First-principles data

Calculations on a Ga atom (with a share of the trapped electrons; neighbours O at 1.88, 1.89 and 1.93 Å; nearest metal Ga at 2.45 Å; 5.11 Å from the defect) at interstitial H (charge -1; as a hydroxyl; nearest metals Ga at 2.3 Å, Ga at 2.5 Å, Ga at 2.7 Å, Ga at 2.8 Å and Ga at 3.0 Å) in amorphous Ga₂O₃ with HSE06 on r2SCAN geometries (remark: such values missed their lab check; a learned potential made the glass; metals trap two of the electrons; includes a lasting rearrangement of the glass) yield a ⁷¹Ga quadrupole coupling C_Q (eQV_zz/h) of -28.4 MHz and an EFG asymmetry parameter η of 0.44.
Calculations on C interstitial near the nitrided SiO₂/4H-SiC interface on the polar faces (2.2 Å into the amorphous SiO2 from interface 2, the C face, (000-1), of 4H-SiC against nitrided SiO2, bonded to 1 O + 1 Si at charge +2, bonded to 1 O + 2 Si at charge -2) with HSE06 (remark: one site in one model; a metastable level; includes a wider rearrangement of the stack; not converged with the cell's size; this method missed its lab check) yield an Et − Ev (+2/+1), 4H-SiC of 1.53 eV, a thermodynamic charge-transition level ε(+2/+1) below the conduction-band minimum of 4H-SiC of 1.60 eV, a trap energy ET − EV for the +2/+1 transition, with respect to the a-SiO₂ valence band of 3.82 eV and a (+2/+1) charge transition level below the CBM of amorphous SiO₂ of 3.65 eV.
Calculations on one H2O molecule in a-As₂Se₃ (guest in the most stable position of one cell, its centre 2.62 Å from the nearest atom of the empty glass, nearest guest–host pair H–Se at 2.44 Å) with r2SCAN+rVV10 (remark: not checked against measurements; a learned potential made the glass) yield a solution energy (relative to the free gas, negative if bound) of -0.51 eV and a ΔZPE of dissolution of 0.06 eV.
With PBEsol ΔSCF on r2SCAN+rVV10 geometries, we obtain for a Ge atom (in GeH2; bonded to 2 H, and to 2 O of the surface) of the adsorbed product of the step O-H* + O-GeH3* → (O)2GeH2* + H2 (earlier: Ge2H6 binds at O-H and loses GeH3 as GeH4; GeH3 = germyl) on non-crystalline SiO₂ carrying 4.1 OH per nm² of surface (θ = 0.69 nm⁻²) (remark: its lab check passed, but had no case like this; one small patch, and a learned potential made the glass; the surface is metastable, as it has a lower form; a 3p hole stands in for the 3d one; the product may have lower forms) a Ge 3d5/2 binding energy (referenced to the vacuum level of the adsorbate-free surface, calibrated to one measured line) of 37.72 eV.
With ωB97M-V/SMD//B3LYP-D4, we obtain for the Si-Si bond scission of the silicon model cluster SiH₃-SiH₃ by F⁻ in water (2 extra explicit H2O, [etchant] = 1 M, associative pathway) (remark: this method missed its lab check) an electronic energy ΔE of the prereaction complex referenced to the free reactants of -19.7 kJ/mol, an electronic energy of TS1 (Si–F bond formation) relative to the isolated reactants of -12.0 kJ/mol, a first-intermediate (adduct) electronic energy relative to the free reactants of -15.3 kJ/mol, an electronic energy change from the isolated reactants to the second intermediate (bond cleaved, center bearing a new group) of 30.1 kJ/mol, an electronic energy of the third intermediate, bond-cleaved species carrying a new group on the central atom, measured from the separated reactants of 14.9 kJ/mol and a ΔE_elec(separated reactants → TS4, H transfer) of 25.3 kJ/mol.
Calculations on a Ga atom (bonded to 4 O; 2.96 Å from the defect) at interstitial H (charge -1; as a hydroxyl; nearest metals In at 2.6 Å, Ga at 2.8 Å, In at 2.9 Å, Ga at 3.0 Å and In at 3.1 Å) in In-Ga-Zn oxide (amorphous, 2:3:1 metal atomic ratio) with r2SCAN (remark: not checked against measurements; a learned potential made the glass; metals trap two of the electrons, and in HSE06 such forms are almost never as stable as charge +1; includes a lasting rearrangement of the glass; without the cell's charged background, about 0.2 eV higher per unit of positive charge; with the core hole its sign may differ) yield a Ga 1s binding energy shift in the initial-state approximation, relative to the Ga mean in the pristine film of 0.28 eV and a change in the atom's initial-state Ga 1s binding energy on introducing the defect of 0.29 eV.
With harmonic transition-state theory on r2SCAN+rVV10//rev-vdW-DF2, we obtain for Si₃H₈* dissociation into SiH₃SiHSiH₃* and H* on Si-terminated NbSi₂(101̄2) with 16.3 preadsorbed F atoms per nm² (slab cell with a surface area of 1.53 nm²) (remark: the same calculation in rev-vdW-DF2 missed its lab check on clean surfaces' barriers; the layer has a lower arrangement that the search missed; the surface itself rearranges; counts from the reactant's rearranged layer; may include a further rebuilding of the surface) a log₁₀ of the reaction probability per gas-surface collision at 300 °C, without blocking by the layer of -10.4.
Calculations on N on B's site in h-BN in P63/mmc (net spin 1 μB at charge +1 and 0 μB at charge 0) with HSE06 + one-dimensional multiphonon theory (remark: such values missed their lab check badly, and real capture can be far faster) yield a direct MPE hole capture cross section at room temperature (initial charge 0) of 4.1e-19 cm², a direct MPE hole capture cross section at 150 K (initial charge 0) of 4.7e-19 cm², a direct MPE hole capture cross section at 450 K (initial charge 0) of 4.6e-19 cm², a direct multiphonon hole capture coefficient at room temperature for the defect in charge state 0 of 3.1e-12 cm³/s and a thermal activation energy of σp near 300 K, hole capture by the defect in charge state 0 of 0.00 eV.
With r2SCAN, we obtain for magnesium- and tungsten-codoped Hf₀.₅Zr₀.₅O₂, space group Pbcn (No. 60), cation-site fractions 6.25% Mg and 6.25% W (0 GPa, Hf₁₄Zr₁₄Mg₂W₂O₆₄ quasirandom supercell, single configuration) (remark: not checked against measurements) a relative energy with respect to the ferroelectric Pca2_1 phase of 14.9 meV per formula unit.
With r2SCAN, we obtain for a Ga atom (bonded to 4 O; 3.97 Å from the defect) at interstitial H (charge +1; as a hydroxyl; nearest metals Ga at 2.4 Å, Zn at 2.7 Å, Ga at 2.8 Å, Zn at 2.8 Å and Ga at 3.4 Å) in amorphous Ga-Zn mixed oxide with a molar Ga-to-Zn ratio of 1:1 (remark: such values missed their lab check; a learned potential made the glass) a ⁷¹Ga quadrupole coupling C_Q (eQV_zz/h) of -9.0 MHz and an EFG asymmetry parameter η of 0.74.
Calculations on the reaction In-O + H2 → In-H + H-O of one molecule with one In-O bond in a-InGaZnO₄ (one typical reaction site, bond length 2.19 Å, first shell of the attacked In: 6 O, of the leaving O: 4 In at 108°, 112° and 139° to the bond) with PBE0-D3(BJ) on r2SCAN+rVV10 geometries (remark: the same calculation in r2SCAN+rVV10 missed its lab check on reaction energies; a learned potential made the glass; other bonds change too; the search is unsure in glasses with a metal; reducing the cations instead may be far more favourable) yield an energy of the product minus that of the free molecule plus the empty glass of 1.14 eV.
With ωB97X-D3(BJ), we obtain for gaseous MnCp(CO)(OH2) (name: aqua(carbonyl)(cyclopentadienyl)manganese) (remark: a ground state's spin is unsure) a ZPE of 3.110 eV.
With r2SCAN, we obtain for an In atom (bonded to 6 O at 2.09 to 2.28 Å) in In-Ga-Zn oxide (amorphous, 3:2:1 metal atomic ratio) (quenched structure 8, no defects) (remark: such values missed their lab check, which had only other elements; a learned potential made the glass) a ¹¹⁵In C_Q of -195 MHz and an EFG asymmetry parameter η of 0.55.
With r2SCAN, we obtain for a carbon interstitial (Cᵢ) in ZB gallium monoarsenide (spin state with total moment 2 μB for defect charge 0 and 1 μB for defect charge -1) (remark: the spin is unsure; other motions may carry the capture; one vibration describes it poorly; such barriers missed their lab check, and real ones can be far lower) a Marcus barrier for valence-band hole capture by the -1 charge state of 0.12 eV.
Calculations on SiFI₃(ads) → SiI₃(ads) + F(ads) on HfSi(210) (Si termination, b < c < a setting) with RPBE//rev-vdW-DF2 (remark: not checked against measurements; an adsorbate has partly split) yield a surface reaction energy ΔE, each adsorbate in its own cell of -0.53 eV.
With PBEsol ΔSCF on r2SCAN geometries, we obtain for a tungsten interstitial (Wᵢ) in wurtzite gallium mononitride in P6₃mc (charge 0, atom: N with 1 W at 1.81 Å and 2 Ga at 1.86 to 1.98 Å, 1.8 Å from the defect) (remark: such values missed their lab check; metastable, as the same atoms form a lower defect; less sure, as charge may have moved towards the hole) an EB(N 1s) − EB(N 1s, perfect crystal) of -0.57 eV.
Calculations on an O atom (bonded to 1 Ga and 2 Zn; 3.35 Å from the defect) at interstitial H (charge -1; as a hydroxyl; nearest metals Ga at 2.3 Å, Ga at 2.4 Å, In at 2.8 Å, In at 2.8 Å and Zn at 2.9 Å) in In-Ga-Zn oxide (amorphous, 1:1:2 metal atomic ratio) with r2SCAN (remark: such values missed their lab check; a learned potential made the glass; it may ionize in a larger cell; metals trap two of the electrons, and in HSE06 such forms are almost never as stable as charge +1; includes a lasting rearrangement of the glass) yield a ¹⁷O quadrupolar coupling constant C_Q of 4.42 MHz and an EFG asymmetry parameter η of 0.66.
Calculations on interstitial O in amorphous In-Zn oxide (In:Zn = 2:1) (at a site where it rests at charge 0 as a peroxide ion, with O bonded to In at 2.26 Å, In at 2.31 Å, In at 2.34 Å, and O bonded to In at 2.22 Å, In at 2.33 Å, Zn at 2.47 Å) with r2SCAN (remark: a learned potential made the glass; not checked against measurements, and a related check on crystals missed; a single hole may be bound too weakly; one site in one model; includes a lasting rearrangement of the glass) yield a correlation energy U including structural relaxation of -0.17 eV.
With r2SCAN-D4//ωB97X-D3(BJ), we obtain for Co(acac)2 + SiH₂I₂ → Co(acac)I + SiH₂IOC(CH₃)(CHC(CH₃)(O)) (gas phase) (acac: acetylacetonate) (remark: not checked against measurements) a heat of reaction ΔH at 298 K of 19.0 kJ/mol.
Calculations on orthorhombic Pmc2₁ MgZnO₂ with Ce at 2.6×10²¹ cm⁻³ on 12.5% of Mg sites (long-range-ordered alloy, regularly spaced neutral dopants, constrained to the pristine r2SCAN cell, no SO coupling) with HSE06 on r2SCAN geometries (remark: not checked against measurements) yield a Fermi level referenced to the CBM in the charged, jellium-compensated undoped cell with as many conduction electrons of 1.692 eV.
With RPBE on r2SCAN+rVV10 geometries, we obtain for a wurtzite-type Al₀.₆₇Sc₀.₃₃N(0001) capacitor with Ti-terminated TiN(111) electrodes at zero bias (8 cation planes thick, ordered alloy with zigzag chains of the rarer cation, rock-salt TiN strained to fit the film, single domain, with In in place of all the outermost cations at its top interface, polarized toward the top interface) (remark: not checked against measurements; the electrode is strained by up to 5.6%; an interface reacted) a ΔΦBn (top interface, vs. stoichiometric interface) of -0.64 eV.
With r2SCAN+rVV10, we obtain for the ligand transfer F* + SOCl2 → Cl* + SOFCl, which hands Cl to a top Zn atom (originally bonded to 5 F) on ZnF₂ surface with (110) orientation (1.65 nm² slab cell) (remark: this method missed its lab check on barriers; a lower path may exist) an activation barrier relative to the adsorbed state of 0.86 eV, an energy of the TS referenced to the separated reactants of -0.28 eV and a reverse barrier from the adsorbed products of 0.24 eV.
With RPBE on rescaled rev-vdW-DF2 geometries, we obtain for an interstitial S atom just below the stepped (211) surface of rhodium (most stable subsurface site within 2.15 Å of the surface, 1.4 S per nm²) (remark: the same calculation in rev-vdW-DF2 missed its lab check on pure metals; a host atom moved far off its site) a reaction energy for H₂S(g) → S(absorbed) + H₂(g) (negative if exothermic) of 0.41 eV and an E − E(S on surface) of 2.44 eV.
Calculations on an ordered monolayer of the phosphonic acid C7H9O3P (R-PO(OH)2 → RPO3H* + ½ H2, R = benzyl) on pristine (0001) facet of Ru (3.17 molecules/nm², 1 per cell) with optB88-vdW on rev-vdW-DF2 geometries (remark: not checked against measurements) yield a SAM formation energy per molecule vs the unfunctionalized surface and gas-phase precursor (negative if exothermic) of -2.66 eV.
With rev-vdW-DF2//r2SCAN+rVV10, we obtain for the etch step (*Si)GeF3 + F2(g) → *SiF + GeF4(g) (F2 breaking the last Ge-Si back bond; once the site has reacted with 2 F2) on Si₀.₅Ge₀.₅(100) (2×1) reconstruction with one F on each atom of the dimers (site with one Ge atom initially bonded to three F (1.70, 1.74, 1.75 Å) and one Si (2.38 Å), 1.22 nm² surface cell) (remark: not checked against measurements; one random arrangement of the alloy) an adsorption energy E_ads prior to reaction, with negative values for exothermic adsorption of -0.09 eV.
With r2SCAN, we obtain for Si replacing Ti in the TiN(001) / a-Al₂O₃ / TiN(001) stack with 5.2 O atoms per nm² in excess (distance to the outermost electrode plane 1.0 Å, interface 1, neighbours: 5 N, 1 O, sheet density 8.6×10¹³ cm⁻²) (remark: one site in one model; the defect moves or rebonds away from this site; not checked against measurements) a formation energy with electrons exchanged at the electrode Fermi level and atoms exchanged with silicon and hcp titanium of 3.12 eV.
Calculations on Ge on Si's site near the interface of SiO2 on Si0.5Ge0.5(001) strained to Si (layer: amorphous SiO₂, distance from interface 1: 5.8 Å, bonded atoms: 4 O) with r2SCAN (remark: one site in one model; shallow levels aren't counted) yield a stable charge state q for EF anywhere in the Si₀.₅Ge₀.₅ band gap of 0.00 e.
With r2SCAN on HSE06 geometries, we obtain for gallium on the phosphorus site (Ga_P) in ZB indium monophosphide (charge -1, spin 1/2, about C1 symmetry, nucleus: P with 4 In at 2.55 to 2.62 Å, 4.09 Å from the atom with the most spin) (remark: the isotropic part lacks core polarization) an A_iso(³¹P) of 88.2 MHz and a ³¹P anisotropic hyperfine coupling constant b (A∥ = a + 2b) of 18.7 MHz.
With RPBE on rescaled PBEsol geometries, we obtain for an unsupported (0001) film with a thickness of 2.38 nm, made of Co (cobalt metal) in P6₃/mmc (12-atomic-layer film with current flowing along [11̄00] at 300 K) (remark: not checked against measurements) a Sharvin conductance per unit width of 33.2 G₀/nm, a G_ballistic/A of 1.06 ×10¹⁵ S/m², a conductance per unit cross section relative to bulk in the ballistic limit of 1.02, a σ/σ_bulk (same constant τ) of 1.03 and a relative contribution of the majority spin channel to the total ballistic conductance of 44 %.
Calculations on a wurtzite Al₀.₆₇Sc₀.₃₃N(0001) capacitor with short-circuited Mo(110) electrodes (8 cation planes thick, ordered alloy with zigzag chains of the rarer cation, bcc Mo strained to fit the film, single domain, with Si in place of all the outermost cations at its top interface, polarized toward the top interface, planes counted from the interface that the polarization points away from) with r2SCAN+rVV10 (remark: not checked against measurements) yield a mean cation Bader charge q_Bader in cation plane 7 of 2.24 e and a mean cation Bader charge q_Bader in cation plane 8 of 1.62 e.
With r2SCAN+rVV10//rev-vdW-DF2, we obtain for P(CH3)2 adsorbed on Al/Cu-terminated θ-CuAl2(101) (remark: the same calculation in rev-vdW-DF2 missed its lab check) a formation energy taking CH₄(g), PH₃(g) and H₂(g) as reference states of -0.30 eV.
With r2SCAN+rVV10 on rev-vdW-DF2 geometries, we obtain for an ordered monolayer of the phosphonic acid C7H9O3P (R-PO(OH)2 → RPO3H* + ½ H2, R = benzyl) on bare Ir(111) (remark: this kind of calculation missed its lab check) a grafting density σ with minimum energy per molecule (σ = 3.93, 4.49 or 5.24) of 3.93 molecules/nm².